DFT results

With r²SCAN, we obtain for an O atom (bonded to 2 Ga and 1 Zn at 1.79 to 2.01 Å) in a-InGaZnO4 obtained at a quenching rate of 270 K ps⁻¹ (defect-free, quenched sample 2) (remark: such values missed their lab check; a learned potential made the glass; the sign means little, as η is near 1) a C_Q(¹⁷O) of 5.03 MHz and a quadrupolar asymmetry parameter ηQ of 0.97.